Computed values

NaO2RbZn in C2/c, #15, point defect H_i | the study of a defect in DD-RSH-CAM (on r2SCAN's structures) | defect acceptor level above the VBM (DD-RSH-CAM): 4.56 eV | depth of the deepest CTL from the closest band edge (DD-RSH-CAM functional): 0.86 eV | interstitial H donor level below the CBM (DD-RSH-CAM): 0.86 eV